First-principles data

Within r2SCAN, HfO2: the (−111) surface of monoclinic HfO2 with 1 N, 1 O and 2 H added, structure 4d0846 is found to have an energy relative to the initial configuration of -5.21 eV.

Si: silicon with 1 B, 1 N and 2 H added, and 1 Si removed, structure 25ef2b was studied in PBEsol, where its energy relative to the initial configuration equals 0.29 eV.

Within r2SCAN, Ru: the Ru(0001) surface with 1 N, 1 O, 1 Ru and 1 H added, structure 5f19ea is found to have an energy relative to the initial configuration of -0.16 eV.

SiC: 4H-SiC with 2 Cl and 1 H added, in charge state +2, structure 57a040 was studied in PBEsol, where its energy relative to the initial configuration equals -2.24 eV.